r2SCAN run on antifluorite Rb2Se (Fm-3m) (remark: doubtful) finished: direction-averaged hole mass mh (harmonic mean) = 2.670 mₑ
SCAN run on calcium acetylide (CaC2) (I4/mmm), at 15 GPa (remark: doubtful) finished: direction-averaged hole mass mh (harmonic mean) = 1.982 mₑ